| Crystal | Symmetry | System | Method | Remark | Result |
|---|---|---|---|---|---|
| Pbcn Hf0.5Zr0.5O2 (010) slab in vacuum (5 cation layers) | - | indexing cell: 4.9 × 5.7 × 5.2 Å, cation order: alternating Hf/Zr planes, adsorbates: none | r2SCAN on r2SCAN+rVV10 geometries | not checked against measurements | surface energy (mean of both faces) 1.4 J/m2; energy relative to the bulk monoclinic (P21/c) phase 555.2 meV per cation; energy of the crystal that it was cut from relative to the bulk monoclinic (P21/c) phase 107.4 meV per cation; magnitude of the difference between its faces' vacuum levels 0.23 eV |
| hydrogen-passivated (2×1) reconstruction of the silicon (001) surface, outside the reaction site | - | reaction SiH2Cl* + H* → SiH2* + HCl(g) (elimination from an adsorbed fragment; the group's Cl leaves with the other site's H) at the two atoms of one dimer (Ge-SiH2Cl and Ge-H), 2.36 nm² surface cell | HSE06-D3(BJ)//r2SCAN+rVV10 | not checked against measurements | reaction energy (to the separated products, at the best site found) 2.03 eV |
| monoclinic Ga2O3 | - | Rh-on-Ga substitution (Rh_Ga), charge 0, on the Ga site with 6 O at 1.94 to 2.07 Å, atom: O with 3 Ga at 1.87 to 2.08 Å and 1 Rh at 2.02 Å, 2.0 Å from the defect | HSE06 ΔSCF on r2SCAN geometries | such values missed their lab check | core-level O 1s binding-energy shift (relative to the same site in the perfect crystal) 0.15 eV; core-level O 1s binding-energy shift (relative to the mean over O's sites in the perfect crystal) 0.25 eV |
| OH-terminated amorphous SiO2 (4.1 OH nm⁻²) | - | reaction O-[C4H12NSi]* + RuCp2 → O-Ru(C5H5)* + [C4H12NSi]C5H5 (RuCp2 = bis(cyclopentadienyl)ruthenium) at a full inhibitor layer of bis(dimethylamino)dimethylsilane (bound by SiMe2(NMe2)2 + H* → SiC4H12N* + C2H7N; 2.1 per nm²), 1.45 nm² supercell | ωB97M-V//r2SCAN+rVV10 | not checked against measurements; a higher saddle may lie on the way; from a constrained structure, not a true saddle; one patch of a glass that a learned potential made; the slab has a lower form | transition-state energy (relative to the separated reactants) 3.46 eV; activation barrier (from the adsorbed state) 4.28 eV |
| hydroxylated m-ZrO2(-111) slab carrying 4.5 bridging OH per nm² | - | reaction O-[C3H9Si]* + MoO2Cl2 → O-MoO2Cl* + [C3H9Si]Cl at a full inhibitor layer of (dimethylamino)trimethylsilane (bound by SiMe3(NMe2) + H* → SiC3H9* + C2H7N; 3.0 per nm²), less one molecule per cell,, 1.33 nm² supercell | rev-vdW-DF2//r2SCAN+rVV10 | not checked against measurements | transition-state energy (relative to the separated reactants) -0.30 eV; activation barrier (from the adsorbed state) 1.37 eV; reaction energy (from the separated reactants to the adsorbed products) -1.79 eV; reaction energy (from the separated reactants to the separated products) -1.03 eV |
| Y-doped monoclinic HfO2 (P21/c) with Y on 6.25% of cation sites and charge-compensating vacancies on 1.56% of O sites | - | polar-phase (001) in-plane lattice, ε∥ = +1%, this phase in its lowest-energy epitaxial orientation, single quasirandom Hf30Y2O63 supercell | r2SCAN+rVV10 | - | monoclinic angle 98.9 degrees; volume per cation site 34.76 Å³; mean in-plane stress (positive if tensile) 3.3 GPa |
| 3C-SiC | F-43m, No. 216 | C monovacancy adjacent to a H interstitial defect (V_C–H_i), 3C polytype, charge 0, spin 1/2, about C2v symmetry, nucleus: Si with 1 H at 1.63 Å and 3 C at 1.87 to 1.89 Å, with the most spin, mean of 2 alike | PBEsol on HSE06 geometries | another electronic state than HSE06's; the isotropic part lacks core polarization | isotropic ²⁹Si hyperfine coupling a -6.31 MHz; axial ²⁹Si hyperfine coupling b (A∥ = a + 2b) -0.98 MHz |
| Al2O3 on Al0.25Ga0.75N(0001) | - | O atom (bonded to 3 Ga at 1.92 to 2.23 Å and 1 Al at 1.94 Å; 0.1 Å from the defect's centre; 1.4 Å into the Al0.25Ga0.75N from the interface at the Ga face (0001) of Al0.25Ga0.75N) at an N vacancy (charge +3; 1.5 Å into the Al0.25Ga0.75N from the interface at the Ga face (0001) of Al0.25Ga0.75N) in a stack | HSE06 ΔSCF | atoms' shifts narrowly missed their lab check; one small model of the interface; the glass has partly ordered; includes a wider rearrangement of the stack; atoms move off their sites; not converged with the cell's size | core-level O 1s binding-energy shift (relative to the same atom without the defect) 1.89 eV |
| SrPdSn3 | I4mm | r2SCAN structure | r2SCAN + spin-orbit coupling + Boltzmann transport with a constant relaxation time | the same calculation in r2SCAN missed its lab check on Hall coefficients for a constant mean free path; a component's sign depends on the scattering that is assumed | ordinary weak-field Hall coefficient at 295 K (negative if electron-like) (field along a) 3.08 ×10⁻¹⁰ m³/C; ordinary weak-field Hall coefficient at 295 K (negative if electron-like) (field along c) 4.97 ×10⁻¹⁰ m³/C; ordinary weak-field Hall coefficient at 295 K (negative if electron-like) (averaged over directions) 3.71 ×10⁻¹⁰ m³/C |
| reaction Ru(C2H5)Cp(CO)2* + O* → Ru(C2H5)(CO)2* + cyclo[CH(O)CHCHCHCH]* on Ru(0001) | - | - | RPBE//rev-vdW-DF2 | only an estimate, as no saddle converged | activation barrier from the separately adsorbed reactants 1.92 eV |
| amorphous mixed oxide of indium, gallium and zinc in the atomic proportions 1:1:2 | - | Zn atom (bonded to 4 O; 3.01 Å from the defect) at an O vacancy holding one H (charge -1; as H on metal; the missing O was bonded to 2 Ga and 1 Zn; nearest metals Ga at 1.6 Å, Zn at 2.0 Å, In at 3.0 Å, Zn at 3.2 Å and Zn at 3.4 Å) | LAK on r2SCAN geometries | such values missed their lab check; a learned potential made the glass; it may ionize in a larger cell; metals trap two of the electrons, and in HSE06 such forms are almost never as stable as charge +1; includes a lasting rearrangement of the glass | quadrupole coupling C_Q of ⁶⁷Zn 32.6 MHz |
| oxygen vacancy in amorphous indium–gallium oxide (In:Ga atomic ratio 2:1) | - | structure 7, 180 atoms per cell | DD-PBE0 + transition-state theory with r2SCAN prefactors | a learned potential made the glass; not checked against measurements; corrected for the glass's own relaxation | log10 of the defect's diffusivity in cm²/s (charge +2, at 100 °C) -19.3; log10 of the defect's diffusivity in cm²/s (charge +2, at 200 °C) -15.4; log10 of the defect's diffusivity in cm²/s (charge +2, at 300 °C) -12.8; log10 of the defect's diffusivity in cm²/s (charge +2, at 400 °C) -11.0 |
| dissociative electron capture by gaseous TiF2(NH2) to give TiF(NH2)⁻ and atomic fluorine | - | - | r2SCAN-D4//ωB97X-D3(BJ) | not checked against measurements | thermochemical threshold energy at 0 K 6.09 eV |
| Pbcn HfO2 (100) slab in vacuum (6 cation layers) | - | indexing cell: 4.9 × 5.7 × 5.2 Å, surface substitution: O → 2 F, count on each face: 1 per 30 Å² cell | one-shot HSE06 on r2SCAN+rVV10 orbitals and geometries | not checked against measurements; the k-mesh can miss a band edge | ionisation energy (mean of both faces) 9.46 eV; electron affinity (mean of both faces) 2.96 eV; theoretical band gap (counting any surface states) 6.5 eV |
| fluorinated anatase TiO2(101) with an F coverage of 10.3 nm⁻² | - | reaction TiCl* + 3 F* → Ti vacancy + TiF3Cl(g) at a top Ti atom (originally bonded to 4 O and 2 F), 1.16 nm² surface cell | ωB97M-V//r2SCAN+rVV10 | not checked against measurements | desorption energy of the etch product 3.58 eV |
| gas-phase reaction VI4 + H2O → VI3(OH) + HI | - | - | ωB97M-V//PBE0-D3(BJ) | not checked against measurements; the barrier from the reactants' complex may be much higher | activation enthalpy at 298 K (one step, from separated reactants) 44.5 kJ/mol; Gibbs energy of activation at 298 K and 1 bar (one step, from separated reactants) 82 kJ/mol; Gibbs energy of activation at 500 K and 1 bar (one step, from separated reactants) 109 kJ/mol; Gibbs energy of activation at 700 K and 1 bar (one step, from separated reactants) 136 kJ/mol |
| RuAl | Pm-3m, No. 221 | free-standing [110] nanowire (d = 0.49 nm), 6 atoms per unit cell, composition Al3Ru3 | PBEsol on rescaled r2SCAN geometries | partly reconstructed from the ideal cut; functionals differ widely on its moments; its moments gain little, and may vanish with more k-points | density of states at the Fermi level 1.14 states/(eV atom) |
| one Sn atom on free-standing graphene with a six-atom hole (one ring) whose 6 rim atoms are replaced by N | - | - | rev-vdW-DF2 on r2SCAN+rVV10 geometries | the same calculation in r2SCAN+rVV10 missed its lab check | binding energy (at its deepest site, against the free atom, positive if bound) 4.74 eV; energy relative to an adatom on the pristine sheet (at its deepest site) -4.27 eV |
| O at an interstitial site in amorphous In-Ga-Zn oxide (In:Ga:Zn = 2:1:2 at. ratio) | - | site of a peroxide dumbbell at defect charge 0, one O lying 2.05 Å from Ga and 2.24 Å from In, its partner 1.91 Å from Ga and 2.21 Å from In, Fermi level at EC, half of one O2 molecule as reference | HISS | a learned potential made the glass; not checked against measurements, and a related check on crystals missed; a single hole may be bound too weakly; one site in one model | formation energy (charge -1) 0.18 eV |
| bare TiN(100) versus amorphous Si3N4 with 4.3 NH2 and 4.3 NH per nm² | - | initial uptake of (2,4-dimethylpentadienyl)(ethylcyclopentadienyl)ruthenium after the inhibitor ethanol (100 Pa; a full layer wherever it stays), precursor at 10 Pa | transition-state theory on optB88-vdW//r2SCAN+rVV10 (no better than guessing on published processes) | r2SCAN+rVV10 missed its lab check on sticking probabilities; first steps on ideal surfaces, not a film's selectivity; one patch of a glass that a learned potential made; the limits are for a further step that takes 1 s or no time; the slab has a lower form; this approach missed its lab check on selectivity; uptake on Si3N4 is rough; uptake on TiN(100) is rough | lower limit of log10 of the uptake rate on TiN(100) over that on Si3N4 (150 °C) -67.4; upper limit of log10 of the uptake rate on TiN(100) over that on Si3N4 (150 °C) -59.4 |
| gaseous PMe2(SMe) | - | name: (methanethiolato)dimethylphosphine | ωB97M-V without VV10//ωB97X-D3(BJ) | - | dipole moment 0.67 D |
| MoO(NH)(OH)Cl2_ads → MoO(NH)Cl2_ads + OH_ads on Mo2N(001) (β phase, Mo/N surface termination) | - | - | rev-vdW-DF2 | - | Mo-O distance in the transition state (breaking bond) 3.05 Å; magnitude of the transition state's imaginary frequency (rigid slab) 140 cm-1; net Bader charge on the adsorbate in the transition state -1.74 e; zero-point correction to the forward barrier -0.02 eV |
| rutile TiO2 with 2 Al for Ti and 2 Cl for O in 8 formula units | - | lowest arrangement found, stress-free, space group Cm, the ideal rutile cell's axes a ≤ b | DFT-LDA | the same calculation in r2SCAN+rVV10 missed its lab check; the cell is polar, so this may be a frozen ferroelectric's response; undoped rutile TiO2 comes out much too soft | soft-mode frequency along a 98 cm-1; soft-mode frequency along b 98 cm-1; soft-mode frequency along c 167 cm-1; soft-mode share of the ionic permittivity along a 0.13; soft-mode share of the ionic permittivity along b 0.13; soft-mode share of the ionic permittivity along c 0.20 |
| gaseous P(vinyl) | - | name: vinylphosphorus | ωB97M-V//ωB97X-D3(BJ) | not checked against measurements | vertical ionization energy 9.39 eV; adiabatic ionization energy (the cation is rearranged) 8.72 eV; adiabatic electron affinity (the anion is rearranged) 0.68 eV; anion vertical detachment energy (the anion is rearranged) 1.10 eV |
| InAl7N8 | Cm | interstitial As, an ordered alloy | r2SCAN meta-GGA | the guest may have taken a host atom's site | Bader charge of the As atom (defect charge +5) 2.21 e |
| an isolated pair of neutral Rb and Ta atoms | - | lowest electronic state found, relative to the separate atoms | scalar-relativistic Hartree-Fock | not checked against measurements; lacks spin-orbit coupling, which matters here | interaction energy (1.8 Å apart) 11.72 eV; interaction energy (2 Å apart) 6.043 eV; interaction energy (2.2 Å apart) 3.312 eV; interaction energy (2.4 Å apart) 1.995 eV; interaction energy (2.6 Å apart) 1.310 eV; interaction energy (2.8 Å apart) 0.780 eV |
| Os | P63/mmc, No. 194 | - | r2SCAN (VASP) | not checked against measurements | Fermi surface area summed over both spins 54.3 Å⁻²; mean Fermi velocity 8.46 ×10⁵ m/s; density of states at the Fermi level 0.571 states/(eV atom) |
| 180°-twisted PtS2 bilayer with AbC AcB stacking | - | out-of-plane pressure of 2 GPa, stacking labeled bottom to top, anions in uppercase | HSE06-D3(BJ) on r2SCAN+rVV10 geometries | not checked against measurements | electrostatic potential step (vacuum above minus below) 134.4 mV |
| gas-phase dissociative electron attachment e⁻ + CF3COMe → CF3C(O)CH2 + H⁻ | - | parent molecule: 1,1,1-trifluoroacetone | r2SCAN-D4//ωB97X-D3(BJ) | not checked against measurements | thermochemical threshold energy at 0 K 3.16 eV |
| low-density a-InGaZnO4 (ρ = 5.53 g/cm³) | - | Ga atom (bonded to 5 O at 1.85 to 2.05 Å), quenched sample no. 5, free of defects | HSE06 on r2SCAN geometries | such values missed their lab check; a learned potential made the glass | quadrupole coupling C_Q of ⁷¹Ga -22.8 MHz |
| β-Si3N4 | - | P-on-Si substitution adjacent to a H interstitial defect (P_Si–H_i), net magnetization 0 μB (q = 0), 1 μB (q = -1) | DD-r2SCAN + one-dimensional multiphonon theory with HSE06 coupling | it has rearranged away from the named sites; one charge is never the lowest (negative U); the carrier changes its orbital on the way; from an extrapolated curve; such values missed their lab check badly, and real capture can be far faster | direct multiphonon capture cross-section at 300 K (electron capture at charge 0) 6.1e-15 cm² |
| electron-impact polar dissociation of TiO gas to O⁻ + Ti⁺ | - | - | ωB97M-V//ωB97X-D3(BJ) | not checked against measurements; unsure, as CCSD(T) disagrees | thermochemical threshold energy at 0 K 11.64 eV |